CaLaAuZn [F-43m] was studied in HSE, where its minimum optical phonon frequency ω_min at the Γ point (imaginary modes negative) equals 57.63 cm⁻¹.